Calculated properties

Calculations on InZn4Al2 [C2/m] with PET-OMAD-S (machine-learned potential) (remark: doubtful) yield a bulk modulus K of 68 GPa.

Calculations on CaMg2Cu3 [P4/mmm] with DFT (PBEsol) yield a bulk modulus K of 61 GPa.

With SevenNet-0 (machine-learned potential), we obtain for YNi4Cu [F-43m] a bulk modulus K of 153 GPa.

With PET-OMat-S (machine-learned potential), we obtain for Ta2MnVPt4 [Cmmm] a bulk modulus K of 207 GPa.

Calculations on NbRu3B [Pm-3m] with SevenNet-l3i5 (machine-learned potential) yield a bulk modulus K of 281 GPa.

With MACE-MPA-0 (machine-learned potential), we obtain for Ca4CdCuO6 [C2/m] a bulk modulus K of 97 GPa.

With MACE-MPA-0 (machine-learned potential), we obtain for LaBiO2Se [P2_1/m] a bulk modulus K of 70 GPa.

Calculations on NaAgMgSnS4 [I-4] with DFT (PBEsol) yield a bulk modulus K of 46 GPa.